Calculated properties

Ni2ScLaAs2 (P-3m1, no. 164) by r²SCAN -> abs. cross section per particle volume (small sphere in water, 400–700 nm) 15 μm²/μm³, abs. cross section per particle volume (small sphere in water, 700–1350 nm) 5.4 μm²/μm³